Task: estimate the r²SCAN result for Ta₂TiVC₄(010) surface in C2/m (4.6 Å film).
Answer: density of states N(E) averaged over approximately EF ± 0.2 eV 0.496 states/eV per atom

Q: What does r²SCAN give for pyrite-type CoTe₂(110) surface (8.9 Å film)?
A: The density of states N(E) averaged over approximately EF ± 0.2 eV is 0.620 states/eV per atom.

Task: estimate the r²SCAN result for a (100) thin film of RhCo (about 8 Å thick ({0001} on the underlying hexagonal axes), with Ru for the outermost Co).
Answer: density of states N(E) averaged over approximately EF ± 0.2 eV 1.233 states/eV per atom, degree of spin polarisation around EF 2.87 % and highest spin magnetic moment among all atomic sites 2.079 μ_B

Q: What does GGA-PBEsol give for a (110) thin film of FePt (about 8 Å thick, with Co for the outermost Fe)?
A: The density of states N(E) averaged over approximately EF ± 0.2 eV is 1.118 states/eV per atom, the degree of spin polarisation around EF is -49.83 % and the highest spin magnetic moment among all atomic sites is 2.929 μ_B.

Q: What does PBE+U give for rutile VO2 in P42/mnm (remark: doubtful)?
A: The density of states N(E) averaged over approximately EF ± 0.2 eV is 0.630 states/eV per atom.

Q: What does DFT-LDA give for InSb(010) surface in Pmmn (14.6 Å film)?
A: The density of states N(E) averaged over approximately EF ± 0.2 eV is 0.468 states/eV per atom.

Q: What does rSCAN give for Al(110) surface in Fm3̄m (4.3 Å film) (remark: doubtful)?
A: The density of states N(E) averaged over approximately EF ± 0.2 eV is 0.448 states/eV per atom.

Q: What does GGA-PBE give for the (100) surface of NiCu2 in Immm (3.7 Å film) (remark: doubtful)?
A: The density of states N(E) averaged over approximately EF ± 0.2 eV is 0.921 states/eV per atom.

Task: estimate the DFT-LDA result for ordered W₀.₅Mo₀.₅Ge₀.₅Si₁.₅(010) surface in Amm2 (4.6 Å film).
Answer: density of states N(E) averaged over approximately EF ± 0.2 eV 0.656 states/eV per atom

Q: What does DFT-LDA give for RuCoAl₂(110) surface in P4/mmm (4.1 Å film)?
A: The density of states N(E) averaged over approximately EF ± 0.2 eV is 1.411 states/eV per atom, the degree of spin polarisation around EF is -40.39 % and the highest spin magnetic moment among all atomic sites is 0.755 μ_B.

Q: What does PBE+SOC give for a (100) thin film of NiGe (about 8 Å thick)?
A: The density of states N(E) averaged over approximately EF ± 0.2 eV is 0.570 states/eV per atom.

Q: What does GGA-PBE give for Fe₃PtPd₂ in P4/mmm?
A: The density of states N(E) averaged over approximately EF ± 0.2 eV is 0.667 states/eV per atom, the degree of spin polarisation around EF is -54.89 %, the Voigt–Reuss–Hill shear modulus is 82.39 GPa, the Young's modulus (Voigt–Reuss–Hill average) is 214.2 GPa, the C11 is 332.3 GPa and the C12 is 68.13 GPa.

Task: estimate the GGA-PBEsol result for Ti(112̄0) surface in P6/mmm (9.0 Å film).
Answer: density of states N(E) averaged over approximately EF ± 0.2 eV 1.505 states/eV per atom

Q: What does vdW-DF give for B2 CoFe(110) surface (11.9 Å film)?
A: The density of states N(E) averaged over approximately EF ± 0.2 eV is 0.626 states/eV per atom, the degree of spin polarisation around EF is -52.86 % and the highest spin magnetic moment among all atomic sites is 2.948 μ_B.

Task: estimate the optB88-vdW result for a two-dimensional crystal of TiSSe in P6₃mc (2 layers).
Answer: density of states N(E) averaged over approximately EF ± 0.2 eV 0.195 states/eV per atom

Q: What does rev-vdW-DF2 give for a two-dimensional crystal of ordered FeS₀.₅Se₀.₅ in P4mm (3 layers) (remark: doubtful)?
A: The density of states N(E) averaged over approximately EF ± 0.2 eV is 0.628 states/eV per atom.

Q: What does r²SCAN give for CoCuAl in I4mm?
A: The density of states N(E) averaged over approximately EF ± 0.2 eV is 0.434 states/eV per atom and the average band velocity magnitude at EF is 4.313 10⁵ m/s.

Task: estimate the LDA (VWN) result for VS₂ in P3̄m1.
Answer: density of states N(E) averaged over approximately EF ± 0.2 eV 0.679 states/eV per atom and average band velocity magnitude at EF 3.458 10⁵ m/s

Q: What does GGA-PBEsol give for zinc-blende GaBi(110) surface in F4̄3m (6.7 Å film)?
A: The density of states N(E) averaged over approximately EF ± 0.2 eV is 0.172 states/eV per atom.

Task: estimate the GGA-PBEsol result for TaW₂ in Fmmm.
Answer: density of states N(E) averaged over approximately EF ± 0.2 eV 0.441 states/eV per atom and average band velocity magnitude at EF 7.854 10⁵ m/s

Task: estimate the GGA-PBEsol result for IrPtGeSi(100) surface in Pmn2₁ (3.6 Å film).
Answer: density of states N(E) averaged over approximately EF ± 0.2 eV 0.463 states/eV per atom

Q: What does GGA-PBEsol give for marcasite FeTe₂(001) surface (11.5 Å film) (remark: doubtful)?
A: The density of states N(E) averaged over approximately EF ± 0.2 eV is 0.700 states/eV per atom.

Q: What does r²SCAN give for a (100) thin film of MnAlGe (about 10 Å thick)?
A: The density of states N(E) averaged over approximately EF ± 0.2 eV is 0.392 states/eV per atom, the degree of spin polarisation around EF is -29.96 % and the highest spin magnetic moment among all atomic sites is 3.348 μ_B.

Task: estimate the PBE+D3(BJ) result for a two-dimensional crystal of CdSnS₃ in R3m (2 layers).
Answer: density of states N(E) averaged over approximately EF ± 0.2 eV 0.257 states/eV per atom

Task: estimate the GGA-PBEsol result for PtNiSi₂(100) surface in Pmn2₁ (7.0 Å film).
Answer: density of states N(E) averaged over approximately EF ± 0.2 eV 0.404 states/eV per atom

Task: estimate the WC result for WSiC₂ in R3m.
Answer: density of states N(E) averaged over approximately EF ± 0.2 eV 0.392 states/eV per atom and average band velocity magnitude at EF 3.470 10⁵ m/s

Task: estimate the GGA-PBE result for a two-dimensional crystal of MoOS in P4/nmm (2 layers).
Answer: density of states N(E) averaged over approximately EF ± 0.2 eV 0.556 states/eV per atom

Task: estimate the r²SCAN result for ordered Ta₀.₅Nb₀.₅C in C2/m.
Answer: density of states N(E) averaged over approximately EF ± 0.2 eV 0.340 states/eV per atom

Task: estimate the r²SCAN result for rock-salt ZrN(001) surface (6.8 Å film).
Answer: density of states N(E) averaged over approximately EF ± 0.2 eV 0.296 states/eV per atom

Task: estimate the GGA-PBE result for a (110) thin film of ScAg (about 7 Å thick, with Zn for the outermost Sc).
Answer: density of states N(E) averaged over approximately EF ± 0.2 eV 0.639 states/eV per atom

Q: What does RPBE give for a (10-11) film of Sb (about 11 Å thick, with Bi for the outermost Sb) (remark: doubtful: a label or description may not fit the structure that was computed)?
A: The density of states N(E) averaged over approximately EF ± 0.2 eV is 0.105 states/eV per atom.

Q: What does GGA-PBEsol give for the (010) surface of GaAlSb2 in Cm (8.2 Å film)?
A: The density of states N(E) averaged over approximately EF ± 0.2 eV is 0.333 states/eV per atom.